Simulation summary

With MACE-MPA-0 (machine-learned potential), we obtain for GaScO3 in R-3c, no. 167 a V/N of 12.0 Å^3/atom.